rev-vdW-DF2 predicts that the reaction SiIOCH(CH3)2* → CH3CH(CH3)O* + SiI* on Si/Ti-terminated C54-TiSi2(131) (axes a < b < c) has a length of the breaking O-Si bond in the transition state of 2.35 Å, an imaginary frequency of the transition state (magnitude, rigid slab) of 184 1/cm, a q$_{ads}$(TS), net Bader charge of -0.83 e and a ΔE$_{ZPE}$‡ for the forward reaction of -0.03 eV.
LAK ΔSCF on r2SCAN geometries gives non-crystalline In-Zn oxide of metal composition In:Zn = 1:2 (defect-free, quenched sample 7) (remark: such values missed their lab check; a learned potential made the glass) a Δ[E$_{B}$(O 1s) − E$_{B}$(In 3d)] (mean binding energies, relative to crystalline In$_{2}$O$_{3}$) of 0.04 eV and a Δ[E$_{B}$(O 1s) − E$_{B}$(Zn 2p)] (mean binding energies, relative to crystalline ZnO) of -0.53 eV.
HSE06 on r2SCAN geometries predicts that a Zn atom (bonded to 4 O; 3.79 Å from the defect) at an O vacancy with one H 2.5 Å away (charge -1; as H on metal; the missing O was bonded to 3 In; the metals nearest to the vacant site are In at 1.9 Å, In at 2.2 Å, In at 2.4 Å, In at 2.5 Å and Ga at 3.6 Å) in amorphous InGaZnO_x (In/Ga/Zn molar ratio 5/1/6) (remark: such values missed their lab check; a learned potential made the glass; it may ionize in a larger cell; metals trap two of the electrons, and in HSE06 such forms are almost never as stable as charge +1; includes a lasting rearrangement of the glass) has a ⁶⁷Zn quadrupole coupling constant (C_Q) of -14.6 MHz.
HSE06-D3(BJ)//r2SCAN+rVV10 gives the etch step (*Si)3Si(OCH3) + HCl(g) → (*Si)2SiCl(OCH3) + *SiH (HCl breaking the Si-Si back bond) on (111)-oriented silicon in which every top surface atom carries one H atom (1.15 nm² cell) (remark: r2SCAN+rVV10 missed its lab check on barriers) a ΔE‡ relative to the adsorbed reactants of 1.94 eV, an energy of the transition state with respect to the infinitely separated reactants of 1.57 eV and an energy barrier for the reverse reaction of 1.65 eV.
RPBE on r2SCAN geometries predicts that an Ti atom dissolved interstitially in amorphous Ru$_{72}$B$_{28}$ (relaxed from the largest voids, mean over sites) (remark: the same calculation in r2SCAN missed its lab check; a learned potential made the glass; other atoms move most in some hops; single hops understate the barrier to diffusion) has a min E$_{m}$ (single hop) of 1.62 eV.
PBE0-D3(BJ)//ωB97X-D3(BJ) gives the gas-phase ligand exchange Rh(hfac)(CO)2 + Zn(C2H5)2 → Rh(C2H5)(CO)2 + Zn(C2H5)(hfac) (hfac: hexafluoroacetylacetonate) (remark: not checked against measurements) an enthalpy of activation at 298 K (singlet pathway, from separated reactants) of 12.4 kJ/mol.
RPBE//rev-vdW-DF2 predicts that SiH$_{3}$Cl/NiSi(111) (Ni/Si termination, acac precoverage 1.9 × 10¹⁴ cm⁻²) (1.54 nm² cell, acac: acetylacetonate) (remark: the same calculation in rev-vdW-DF2 missed its lab check on clean surfaces) has a binding energy to the surface (negative if bound) of 0.23 eV.
r2SCAN+rVV10 predicts that a surface Ta atom (bonded to 10 Ta, and to C of the adsorbate; level with the adsorbate-free surface's top heavy atom) beside the adsorbed product of the step GaMe3 → GaMe2* + Me* on clean Ta(110) (coverage 0.81 per nm²) (remark: the product may have lower forms) has a smallest bonded Ta–Ta distance of 2.80 Å, a max. Ta-Ta bond distance of 3.28 Å and a Ta–C bond length to the adsorbate of 2.45 Å.
r2SCAN with semicore states predicts that an O atom (bonded to 3 Ga at 1.83 to 1.90 Å) in amorphous Ga2O3 (defect-free, quenched sample 7) (remark: such values missed their lab check; a learned potential made the glass) has a ¹⁷O quadrupolar coupling constant C_Q of 4.40 MHz.
RPBE//rev-vdW-DF2 gives the bond scission of adsorbed CHC(O)CCHCO that gives CHC(O)CCHC* and O* on iridium (100) (remark: not checked against measurements) a ΔE$_{rxn}$ (species adsorbed separately) of 0.27 eV.
harmonic transition-state theory on rev-vdW-DF2 predicts that cleavage of SiHCl$_{3}$* into SiHCl$_{2}$* and Cl* on CoSi(100) with Co/Si termination and 1.9 preadsorbed EtCp per nm² (1.56 nm² cell) (remark: this method missed its lab check on clean surfaces' barriers; it may split as it lands; DFT didn't follow the whole path) has a log10 k$_{fwd}$ (s⁻¹) at 200 °C of 10.2, a log10 k$_{fwd}$ (s⁻¹) at 300 °C of 10.6 and a log10 k$_{fwd}$ (s⁻¹) at 400 °C of 10.8.
rev-vdW-DF2 gives the reaction Co(iPr-amd)2* → Co(CH3CH(CH3)NC(CH2)NCH(CH3)CH3)(iPr-amd)* + H* on Si-terminated CoSi2(111) precovered with 4.0 CH3 per nm² (1.49 nm² cell, iPr-amd: N,N'-diisopropylacetamidinate) a length of the breaking C-H bond in the transition state of 1.74 Å, an imaginary frequency of the transition state (magnitude, rigid slab) of 905 1/cm, a q$_{ads}$(TS), net Bader charge of -0.10 e and a ΔE$_{ZPE}$‡ for the forward reaction of -0.21 eV.